We ran r2SCAN+D3(BJ) on a neutral chlorine vacancy (V_Cl) (2-fold site) in Cs2AgCl7 (C2/m) (30 atoms per supercell, pure elements as reference) (remark: doubtful: it includes the strain energy of another functional's geometry) and found that its E_f is 0.94 eV.
When antimony incorporated on the arsenic sublattice (Sb_As) (next to 1 As and 3 Pd) in IrPd3As8 (R-3) (1-in-16 replacement) is calculated with N12, the near-Fermi-level density of states (DOS, window half-width ≈ 0.4 eV) is 0.333 states/eV per atom.
When In6AlN7 (R3m) is calculated with SCAN+rVV10, the calculated energy gap between occupied and unoccupied states is 0.081 eV.
When iron incorporated on the cobalt sublattice (Fe_Co) (site 2 of 3) in Sr2RuCo3Ge4 (C222) (1-in-9 replacement) is calculated with DFT (r2SCAN), the ΔE_sub is 0.65 eV.
When Ba4Si2SeS7 (P1) is calculated with DFT-PBEsol (remark: doubtful), the hole conductivity effective mass (directional harmonic mean) is 0.589 m0.
We ran DFT (r2SCAN) on HgSb2S2Cl2 (C2/m) and found that its B_0 is 14 GPa.
We ran ωB97X on nitrogen incorporated on the oxygen sublattice (N_O) in Cs2TeO2F4 (C2/m) (1-in-8 replacement) and found that its calculated widest gap in the density of states around E_F is 8.268 eV, its calculated energy gap between occupied and unoccupied states is 8.268 eV, its M_tot per cell is 1 Bohr magnetons and its largest on-site spin moment is 0.627 Bohr magnetons.
We ran DFT (r2SCAN) on cobalt incorporated on the copper sublattice (Co_Cu) in FeCu2Al4 (I4/mmm) (with 25% cobalt) and found that its lattice parameter a is 4.072 Å, its length of lattice vector c is 11.66 Å, its mean distance between the dopant and its 13 nearest neighbours is 2.658 Å and its per-atom volume change ΔV/V_0 is 0.759 %.
We ran DFT (r2SCAN) on neutral silver on the copper site (Ag_Cu) in Pd3AgCu2 (P4/mmm) (24 atoms per supercell, pure elements as reference) and found that its E_f is 0.52 eV.
We ran DFT-PBEsol on Cu2HPS4 (P1) (remark: doubtful) and found that its hole conductivity effective mass (directional harmonic mean) is 1.046 m0.
When a (001) film of CoPt (thickness ≈ 7 Å, Pd substituted for the outermost Pt) is calculated with DFT-PBEsol, the electron work function is 5.14 eV.
When SnPSe3 (P21/c) is calculated with DD-r2SCANH, the calculated widest gap in the density of states around E_F is 2.549 eV and the calculated energy gap between occupied and unoccupied states is 2.549 eV. Experimentally, it has a band gap of 1.73 eV (single crystal).
We ran DFT (r2SCAN) on a neutral H interstitial in SrFeCr2O8 (P-3m1) (36-atom cell, from the pure elements) (remark: doubtful) and found that its E_f is -0.21 eV.
We ran DFT (LDA) on a sheet of SnGeBi4Te8 (P2/m) (2 layers) and found that its E_vac − E_VBM is 5.15 eV.
When K2CdGeO4(100) surface (I-4) (14.7 Å thick layer) is calculated with hybrid DFT (HSE06), the calculated band gap E_g is 3.56 eV.
We ran rev-vdW-DF2 on a neutral In vacancy (next to 1 In and 3 Se) in In2Ga2SSe3 (P3m1) (32-atom cell) (remark: doubtful: the moment doesn't fit the electron count, so bands are partly filled on this k-mesh) and found that its M_tot per cell is 0.834 Bohr magnetons and its largest on-site spin moment is 0.169 Bohr magnetons.
We ran PET-OMAD-S (machine-learned potential) on SrScCuTe3 (Cmcm) and found that its E_f is -1.12 eV/atom.
When chlorine incorporated on the bromine sublattice (Cl_Br) in Ca4N2BrI (R-3m) (1-in-4 replacement) is calculated with DFT (r2SCAN), the lattice parameter a is 3.750 Å, the length of lattice vector c is 42.15 Å, the mean distance between the dopant and its 6 nearest neighbours is 3.045 Å and the per-atom volume change ΔV/V_0 is -0.778 %.
We ran hybrid DFT (HSE06) on germanium incorporated on the tin sublattice (Ge_Sn) in ZnSnO3 (R32) (with 25% germanium) and found that its lattice parameter a is 5.207 Å, its length of lattice vector c is 14.01 Å, its mean distance between the dopant and its 6 nearest neighbours is 1.925 Å and its per-atom volume change ΔV/V_0 is -3.571 %.
When Sc2NO (C2/c) is calculated with DFT-PBEsol, the V/N is 10.9 Å3/atom.
We ran DFT-PBEsol on Ge3Se2Te (P21/m) and found that its lattice parameter a is 6.844 Å, its lattice parameter b is 3.957 Å, its length of lattice vector c is 10.74 Å, its mass density is 5.879 g/cm^3, its average distance from each atom to its closest neighbor is 2.718 Å and its lattice parameter β (conventional cell) is 102.2 deg.
When CaMgZn2Al(100) surface (I-4m2) (10.5 Å thick layer) is calculated with DFT (r2SCAN), the average distance from each atom to its closest neighbor is 2.647 Å, the slab thickness between the outermost nuclei is 8.469 Å and the closest atom–atom distance is 2.413 Å.
We ran PET-OMAD-S (machine-learned potential) on Rb2NaP (P63/mmc) and found that its V/N is 33.1 Å3/atom.
We ran GAM on In substituting for Sb in Pt6CuSb (Fm-3m) (1 in 4) and found that its near-Fermi-level density of states (DOS, window half-width ≈ 0.4 eV) is 0.808 states/eV per atom.
When K4AgCl5(100) surface (I4) (14.3 Å thick layer) is calculated with hybrid DFT (HSE06), the EA is 1.67 eV.
When rhombohedral Ni3Se2(0001) surface (R32) (4.7 Å thick layer) is calculated with DFT-PBEsol, the surface formation energy is 1.40 J/m².
When Si substituting for Ge in K4Au7Ge2 (R-3m) (1 in 4) is calculated with r2SCAN+SOC (remark: doubtful: it includes the strain energy of another functional's geometry), the ΔE_sub is -0.21 eV.
We ran hybrid DFT (HSE06) on Ge substituting for Sn in SnZrCl6 (R-3) (1 in 4) (remark: doubtful: the cells may differ in a second way, such as a distortion that only some of them made, so their differences needn't come from the stated change) and found that its lattice parameter a is 6.766 Å, its length of lattice vector c is 18.52 Å and its per-atom volume change ΔV/V_0 is 4.862 %.
We ran DFT-PBEsol on ordered Ba0.5Ca0.5Au(110) surface (P4/mmm) (10.6 Å thick layer) (remark: doubtful) and found that its near-Fermi-level density of states (DOS, window half-width ≈ 0.2 eV) is 0.683 states/eV per atom.
We ran DFT (LDA) on RbGeVCl6(11-20) surface (P312) (13.0 Å thick layer) and found that its largest on-site spin moment is 2.075 Bohr magnetons.
When phosphorus incorporated on the oxygen sublattice (P_O) (next to 1 Zn) in Sr2ZnO3 (Immm) (1-in-15 replacement) is calculated with DFT-PBEsol, the M_tot per cell is 1 Bohr magnetons and the largest on-site spin moment is 0.317 Bohr magnetons.
We ran EAM (force field) on the (100) surface of Fe4Co3 (I4/mmm) (4.2 Å film) and found that its surface formation energy is 1.94 J/m².